First-principles data

| Formula | Space group | Theory | Result |
|---|---|---|---|
| cubic Ga6 Mg4 Se13 | I-43m | r2SCAN+rVV10 | minimum energy separation to the next conduction band for states near the CBM 1.35 eV; minimum directional electron effective mass 0.20 m_0; m*<sub>e</sub> along the heaviest axis 0.20 m_0; magnitude of the exchange splitting of the conduction band edge 0.00 eV; energy of the next band above the CBM at the same k-point, relative to the CBM 1.47 eV; minimum splitting between the top two valence bands near the VBM 0.00 eV |
| triclinic ordered Cs<sub>0.25</sub>Na<sub>0.25</sub>Li<sub>1.5</sub>Si<sub>2</sub>O<sub>5</sub> | P-1 | r2SCAN+rVV10 | crystal density 2.61 g/cm³; energy above the convex hull of competing phases 30 meV per atom; cohesive energy 5.79 eV/atom |